Computed values

We ran LDA on r2SCAN+rVV10 geometries on a suspended 6-cation-layer-thick TiO2 membrane cut parallel to the (001) plane of anatase (I41/amd) (cell: 2×2, cell area: 57 Å², NH3 uptake: 3 per face per cell) (remark: not checked against measurements; these methods wrongly put other TiO2 phases below rutile) and found that its 0 K formation energy E_f relative to bulk rutile (P42/mnm) and NH3(g) is 53.6 meV per cation and its excess energy of the underlying bulk polymorph over bulk rutile (P42/mnm) is -35.8 meV per cation.